DFT results

Compound	Theory	Remark	Harmonic free energy of adsorption at 10 Pa (200 °C) [eV]	Harmonic free energy of adsorption at 10 Pa (300 °C) [eV]	Harmonic free energy of adsorption at 10 Pa (400 °C) [eV]
MoCl4 adsorbed on Si-terminated tetragonal MoSi2(112)	RPBE//rev-vdW-DF2	the same calculation in rev-vdW-DF2 missed its lab check on binding energies	0.24	0.51	0.79
MoI₃ on Mo(110)	rev-vdW-DF2	this method missed its lab check on binding energies; a bond is so stretched that an adsorbate may be little more than its pieces; some starts fell apart, so it may be short-lived	-5.69	-5.39	-5.10